First-principles data

Ba2PdGa2, (001)-oriented film, thickness: approx. 11 Å, indexing: ordered cell; DFT (r2SCAN); electronic DOS in a window of about ±0.2 eV centered on the Fermi energy 0.753 states/eV per atom
BaPt4Si4 (space group I4/m), (001) surface, 4.6 Å film; r2SCAN+SOC (remark: doubtful); electronic DOS in a window of about ±0.2 eV centered on the Fermi energy 0.367 states/eV per atom
Zr4AlAs (space group P4/mcc, no. 124), (101) face, d_slab = 4.2 Å; DFT (PBEsol); electronic DOS in a window of about ±0.2 eV centered on the Fermi energy 1.219 states/eV per atom
AuSnSb (space group P213, no. 198), (001) face, d_slab = 10.0 Å; hybrid DFT (HSE06); electronic DOS in a window of about ±0.2 eV centered on the Fermi energy 0.254 states/eV per atom
SrMoNiP2 (space group I-4m2, no. 119); BLYP; electronic DOS in a window of about ±0.2 eV centered on the Fermi energy 0.435 states/eV per atom
MnFeNi2 (space group R3m, no. 160), (11-20) face, d_slab = 7.3 Å; DFT (PBEsol) (remark: doubtful); electronic DOS in a window of about ±0.2 eV centered on the Fermi energy 1.289 states/eV per atom; DOS spin polarization near EF -25.09 %; maximum local spin moment 3.185 Bohr magnetons
PdCuZnAl, (110)-oriented film, with a thickness of about 11 Å; HSEsol; electronic DOS in a window of about ±0.2 eV centered on the Fermi energy 0.269 states/eV per atom
HfPd2Au (space group P4/mmm, no. 123), (110) face, d_slab = 12.1 Å; BLYP; electronic DOS in a window of about ±0.2 eV centered on the Fermi energy 0.411 states/eV per atom
Cu7Zn2Ga2 (space group Imm2), (010) surface, 16.2 Å film; DFT (r2SCAN); electronic DOS in a window of about ±0.2 eV centered on the Fermi energy 0.280 states/eV per atom
BaSrCuGe (space group R3m, no. 160), (11-20) face, d_slab = 10.8 Å; r2SCAN+rVV10; electronic DOS in a window of about ±0.2 eV centered on the Fermi energy 0.567 states/eV per atom
Fe2Pt3Ni (space group P4/mmm, no. 123), (110) face, d_slab = 7.6 Å; DFT (PBEsol); electronic DOS in a window of about ±0.2 eV centered on the Fermi energy 1.236 states/eV per atom; DOS spin polarization near EF -49.30 %; maximum local spin moment 3.137 Bohr magnetons
Ru2Ni2Cu (space group I4/mmm, no. 139), (110) face, d_slab = 3.7 Å; hybrid DFT (HSE06); electronic DOS in a window of about ±0.2 eV centered on the Fermi energy 0.732 states/eV per atom
Pt3Cu2 (space group P4/m), (110) surface, 17.2 Å film; hybrid DFT (HSE06); electronic DOS in a window of about ±0.2 eV centered on the Fermi energy 0.549 states/eV per atom
HfZr2Ag (space group P4/mmm), (110) surface, 6.7 Å film; DFT (r2SCAN); electronic DOS in a window of about ±0.2 eV centered on the Fermi energy 1.385 states/eV per atom
FeGa2Al6 (space group P-62m, no. 189), (10-10) face, d_slab = 6.1 Å; DFT (r2SCAN); electronic DOS in a window of about ±0.2 eV centered on the Fermi energy 0.355 states/eV per atom; DOS spin polarization near EF -14.33 %; maximum local spin moment 1.573 Bohr magnetons
Ag3CuAl3 (space group I4mm, no. 107), (110) face, d_slab = 8.4 Å; DFT (r2SCAN); electronic DOS in a window of about ±0.2 eV centered on the Fermi energy 0.271 states/eV per atom
La3Cu (space group P4/mmm), (110) surface, 7.7 Å film; hybrid DFT (HSE06) (remark: doubtful); electronic DOS in a window of about ±0.2 eV centered on the Fermi energy 1.037 states/eV per atom
TaW2Mo, (010) film, about 11 Å thick (on the ordered crystal's own axes), with Ti for the outermost Mo; MS-PBEl; electronic DOS in a window of about ±0.2 eV centered on the Fermi energy 0.753 states/eV per atom
full-Heusler HfNi2Sn, (110) face, d_slab = 4.4 Å; DFT (PBEsol); electronic DOS in a window of about ±0.2 eV centered on the Fermi energy 0.821 states/eV per atom
PdNiP, (100)-oriented film, ~14 Å thick, indexed on the ordered crystal's axes, outermost Ni replaced by Co; hybrid DFT (HSE06); electronic DOS in a window of about ±0.2 eV centered on the Fermi energy 0.359 states/eV per atom
V11Mo (space group Immm, no. 71), (001) face, d_slab = 12.6 Å; DFT (LDA); electronic DOS in a window of about ±0.2 eV centered on the Fermi energy 1.585 states/eV per atom
Mg2B (space group C2/m, no. 12), (100) face, d_slab = 10.8 Å; HSE12s; electronic DOS in a window of about ±0.2 eV centered on the Fermi energy 0.252 states/eV per atom
SrAuBi2, (100)-oriented film, ~7 Å thick, indexed on the ordered crystal's axes, outermost Sr replaced by Ba; hybrid DFT (HSE06) (remark: doubtful); electronic DOS in a window of about ±0.2 eV centered on the Fermi energy 0.529 states/eV per atom
BaCo2N2, (101)-oriented film, ~8 Å thick, indexed on the ordered crystal's axes, outermost Co replaced by Cu; BEEF-vdW; electronic DOS in a window of about ±0.2 eV centered on the Fermi energy 0.501 states/eV per atom; DOS spin polarization near EF -24.85 %; maximum local spin moment 0.862 Bohr magnetons
MgLa2Zn (space group P4/mmm, no. 123), (110) face, d_slab = 10.7 Å; mBEEF; electronic DOS in a window of about ±0.2 eV centered on the Fermi energy 0.896 states/eV per atom
Cu4Zn4Al (space group I4/mmm, no. 139), (110) face, d_slab = 11.0 Å; PBEsol+D3(BJ) (remark: doubtful); electronic DOS in a window of about ±0.2 eV centered on the Fermi energy 0.260 states/eV per atom
TaIr3 (space group R-3m, no. 166), (0001) face, d_slab = 4.5 Å; DFT (PBEsol); electronic DOS in a window of about ±0.2 eV centered on the Fermi energy 1.228 states/eV per atom
Ti3MoC3 (space group Cmcm, no. 63), (001) face, d_slab = 10.7 Å; r2SCAN+SOC; electronic DOS in a window of about ±0.2 eV centered on the Fermi energy 0.303 states/eV per atom
V8Pt, (101)-oriented film, thickness ≈ 11 Å, indexed as {310} in the underlying cubic cell, Ta substituted for the outermost V; vdW-DF2; electronic DOS in a window of about ±0.2 eV centered on the Fermi energy 1.010 states/eV per atom
Nb2CoAl3 (space group P63/mmc, no. 194), (10-10) face, d_slab = 4.4 Å; DFT (PBEsol); electronic DOS in a window of about ±0.2 eV centered on the Fermi energy 0.845 states/eV per atom; DOS spin polarization near EF 6.23 %; maximum local spin moment 0.448 Bohr magnetons
MnNi2Zn (space group Fm-3m, no. 225), (110) face, d_slab = 6.0 Å; hybrid DFT (HSE06); electronic DOS in a window of about ±0.2 eV centered on the Fermi energy 0.255 states/eV per atom; maximum local spin moment 4.249 Bohr magnetons
RbNa2NiO2 (space group I4/mmm, no. 139); DFT (r2SCAN) (remark: doubtful: the run may have ended in a false, metastable or unconverged electronic or spin state); electronic DOS in a window of about ±0.2 eV centered on the Fermi energy 0.814 states/eV per atom; DOS spin polarization near EF -100 %